1. SiH3I (Pmn21), at 1.5 GPa: GLLB-SC computed band gap 5.19 eV
2. InGaB2N4 (I-42m), +0.8% biaxial strain in the (110) plane: vdW-DF2 computed band gap 1.44 eV
3. La$_{2}$Ge$_{2}$Se (R-3m), at 4 GPa: DFT-r2SCAN density of states within about 0.2 eV of the Fermi level 0.331 states/eV per atom
4. KRbGeAs$_{2}$ (Ima2): PET-MAD-S 1.6 (machine-learned potential) bulk modulus 21 GPa
5. NbSn$_{2}$PtS$_{8}$ (P2/m): DFT (LDA) volume 20.0 Å³/atom
6. GaRhF$_{6}$ (R-3): N12 computed band gap 1.68 eV
7. InGa$_{2}$P$_{3}$ (C222): DFT-r2SCAN formation energy -0.45 eV/atom
8. Mg$_{4}$Al (Immm): DFT-r2SCAN (remark: without LO-TO splitting) highest zone-center phonon frequency 257 cm-1
9. Al$_{3}$As$_{2}$Sb (I-4m2): HSEsol computed band gap 1.68 eV
10. Ta$_{2}$RuN (P-6m2): HSEsol (remark: without LO-TO splitting) highest zone-center phonon frequency 558 cm-1
11. Li4SrSb2 (R-3m): DFT-HSE06 lowest optical phonon at the zone centre (negative if imaginary) 65.47 cm⁻¹
12. Sr3FeCu2O6 (C2/m), on the lattice of Ca3FeCu2O6: HSE12s net magnetic moment 0.50 μB/atom